First-principles data

Calculations on Pt3NiTi2Si2 in Pm with PBE yield an avg. 1NN shell distance (Ti site) of 2.745 Å.
Calculations on TiNbAl4 in P2 with PBE (remark: doubtful: the result may have an error that comes from the set-up or the analysis) yield an avg. 1NN shell distance (Ti site) of 2.885 Å.
Calculations on GeTi3C3Sn in Pm with PBEsol yield an avg. 1NN shell distance (Ti site) of 2.040 Å.
Calculations on Ti2P3I3 in Pm with r²SCAN+D3(BJ) yield an avg. 1NN shell distance (Ti site) of 2.504 Å.